Computed values

r2SCAN+SOC gives a barium substitutional on strontium (Ba_Sr) (15-fold site) in Sr3Cu4Al2 [C2/m] (1 in 9) a density of electronic states g(E) within roughly 0.4 eV on either side of the Fermi level of 0.482 states/eV per atom. HSE06 gives SrPb2Se3 [Immm] (remark: doubtful) a me* of 0.22 mₑ. GGA-PBEsol gives the (110) facet of TiVCoAl [F-43m] (8.4 Å film) a largest atomic spin magnetic moment of 2.089 μ_B. GGA-PBEsol gives a nickel substitutional on ruthenium (Ni_Ru) in Y2RuCo [P4/mmm] (1 in 8) a density of electronic states g(E) within roughly 0.4 eV on either side of the Fermi level of 0.737 states/eV per atom. vdW-DF-cx predicts that AgZn2AlSe4 [I-42m] (remark: doubtful: it includes the strain energy of another functional's geometry) has a formation energy from the elements of -0.59 eV/atom. HSE06 predicts that Ga substituting for As in La2Ir4AsP3 [P-4m2] (1 in 4) has a density of electronic states g(E) within roughly 0.4 eV on either side of the Fermi level of 0.328 states/eV per atom. r²SCAN gives CdZnSi2As4 [I-4] an a-axis length of 5.753 angstrom, a c of 10.97 angstrom, a mass density of 4.880 g/cm³, an average nearest-neighbor distance ⟨dNN⟩ of 2.409 angstrom and an average distance from Si to its 4 nearest neighbors of 2.368 angstrom. r²SCAN predicts that a zinc substitutional on copper (Zn_Cu) in Ti2CoCu [Fm-3m] (1 in 8) has an a-axis length of 6.012 angstrom, an average distance from the dopant site to its 8 nearest neighbors of 2.635 angstrom and a ΔV_atom/V_atom of 0.488 %. GGA-PBEsol predicts that Ru substituting for Nb in LaNbO4 [I41/a] (1 in 8) has a net spin magnetisation per cell of 1 μ_B and a largest atomic spin magnetic moment of 0.479 μ_B. optB88-vdW gives RbSrSb [P4/nmm] a c44 of 4.48 GPa, a polycrystalline Poisson's ratio ν (Hill average) of 0.308, a polycrystalline longitudinal sound velocity of 2.721 km/s, a transverse sound velocity vt of the polycrystalline aggregate of 1.433 km/s and a Debye characteristic temperature from elastic data of 133.2 K. r2SCAN+D3(BJ) predicts that Ca4Al3Si [Pmm2] has a density of electronic states g(E) within roughly 0.4 eV on either side of the Fermi level of 0.543 states/eV per atom. r2SCAN+rVV10 gives a neutral missing molybdenum atom (v_Mo) in Ti2WMoTe8 [P-6m2] (48-atom cell) a mean radial displacement of the defect's first coordination shell (positive outward) of -0.020 angstrom and a max. displacement of host atoms of 0.046 angstrom. r2SCAN+D3(BJ)+SOC gives a two-dimensional (2D) nanosheet of Bi2Sb2S3Te3 [Pm] (1 layer) an electron affinity of 4.94 eV. MACE-MPA-0 (machine-learned potential) predicts that RhPtNi2 [I-4m2] has a formation energy from the elements of -0.03 eV/atom. GGA-PBEsol gives a neutral missing strontium atom (v_Sr) in Li2SrSe2 [P-3m1] (30-atom cell, from the pure elements) (remark: doubtful) an E_f of 6.83 eV. AM05 predicts that B2 NiAl [Pm-3m] has a density of electronic states g(E) within roughly 0.4 eV on either side of the Fermi level of 0.447 states/eV per atom.